Computed values

HSE12s run on VO2 (space group Pbca, No. 61) finished: calculated energy band gap = 2.62 eV; vs measured: VO2 (P21/c): band gap 0.6 eV
r2SCAN run on Ti2VSi2 (space group P4/mbm, No. 127), arsenic replacing silicon (As_Si), site fraction 1/12 finished: lattice constant a = 6.448 Å, c-axis lattice parameter = 3.492 Å, mean distance between the dopant and its 9 nearest neighbours = 2.576 Å, relative variation of the volume per atom = 0.379 %
optPBE-vdW run on Sc4GaN5 (space group Immm), (010) surface, 8.9 Å film finished: CBM depth below vacuum = 3.46 eV
PBEsol run on CaIrFeGe2 (space group I-4m2), (100) surface, 8.1 Å film finished: nearest-neighbor distance averaged over all atoms = 2.506 Å, slab thickness between the outermost nuclei = 6.664 Å, min. internuclear distance = 2.367 Å
LDA run on Ge13Si3 (space group Cm), Mn substituting for Si (site 2 of 3), 1 in 12 (remark: doubtful: the moment doesn't fit the electron count, so bands are partly filled on this k-mesh) finished: net μ_spin per cell = 3.152 μB, maximum local spin moment = 3.030 μB
HLE17 run on BaScP2O8 (space group P-3m1, No. 164) finished: near-Fermi-level density of states (DOS, window half-width ≈ 0.4 eV) = 0.773 states/eV per atom
PBEsol run on LaScPd2 (space group P4/mmm, No. 123), (110) slab, d_slab = 7.2 Å finished: near-Fermi-level density of states (DOS, window half-width ≈ 0.2 eV) = 0.738 states/eV per atom
r2SCAN+rVV10 run on Heusler TiCo2Al, hafnium replacing cobalt (HfCo), site fraction 1/16 (remark: doubtful) finished: energy of substitution = 2.89 eV
SCAN+rVV10 run on YInGaN3 (space group P21, No. 4), (001) slab, d_slab = 10.6 Å (remark: doubtful: it includes the strain energy of another functional's geometry) finished: surface energy γ = 1.68 J/m²
PBEsol run on HP-Bi2O3, cadmium replacing bismuth (CdBi) (5-fold site), x_Cd = 12.5% finished: calculated largest E_g near the Fermi energy = 1.587 eV, calculated occupied-unoccupied gap = 0.000 eV; vs measured: undoped Bi2O3 (phase not stated): band gap 2.8 eV (300 K, direct)
PET-OMat-S (machine-learned potential) run on CdHg4ZnS6 (space group Cm, No. 8), (010) slab, d_slab = 12.2 Å finished: surface energy γ = 0.18 J/m²
mBEEF run on HfNb2N (space group P4/nmm), (100) surface, 9.7 Å film finished: near-Fermi-level density of states (DOS, window half-width ≈ 0.2 eV) = 0.819 states/eV per atom